DFT results

According to r2SCAN, tetragonal Fe2Si [P4/mmm] has a shear modulus of 113 GPa, a Young's modulus of 292 GPa, a Poisson ratio of 0.29, a density of 7.26 g/cm³, a hydrostatic bulk modulus of 229 GPa and a universal anisotropy index of 0.18. Experiment gives Fe2Si (phase not stated) a density of 7 g/cm³.

According to r2SCAN, tetragonal LaHfNbIr2 [I-4m2] has a shear modulus of 46.3 GPa, a Young's modulus of 126 GPa, a Poisson ratio of 0.36, a density of 12.1 g/cm³, a hydrostatic bulk modulus of 148 GPa and a universal anisotropy index of 0.44.